Simulation summary

1. Ta3Ag (Pm-3n): DFT-PBEsol density of states N(E) averaged over approximately EF ± 0.2 eV 1.428 states/eV per atom
2. LaY2In3 (P4/mmm): DFT-PBEsol formation energy per atom -0.56 eV atom⁻¹
3. CdGeAsSb (Cc), +1% biaxial strain in the (100) plane: PET-OMat-S (machine-learned potential) (remark: without LO-TO splitting) maximum zone-center phonon frequency (no LO-TO splitting) 230 cm^-1
4. ThSe2Cl2 (C2/m), +3% biaxial strain in the (001) plane, other dimensions held: DD-r²SCANH calculated minimum direct band gap 2.894 eV
5. Ni3AgAu2In6 (R-3), +4.5% biaxial strain in the (0001) plane: DFT-PBEsol density of states N(E) averaged over approximately EF ± 0.4 eV 0.488 states/eV per atom, energy relative to the unstrained structure 35.15 meV atom⁻¹, average in-plane normal stress (+ tensile, − compressive) 5.956 GPa
6. Pb3Ge7 (R3m), on the lattice of Sn3Ge7: DFT (r2SCAN) ⟨dNN⟩ 2.528 Å, average distance from the Pb site to its 4 nearest neighbors 2.743 Å
7. Sc3InN4 (I4/mmm), +2% uniaxial strain along [001]: DFT (LDA) calculated minimum direct band gap 0.624 eV
8. NaCu2PSe3S (Cm): DFT (r2SCAN) effective mass of electrons 0.22 m_0
9. Hf2SnGeO8 (I-4m2): r²SCAN+D3(BJ)-ATM static relative permittivity 21.7
10. Nb4Ru (Fmmm): DFT-PBEsol bulk elastic modulus 204 GPa
11. CdZn2SeTe2 (P2): PET-OMAD-S (machine-learned potential) atomic volume 25.1 Å³ per atom
12. Al3AsSb2 (I-4m2), -1.2% biaxial strain in the (001) plane: TPSS atomic volume 27.2 Å³ per atom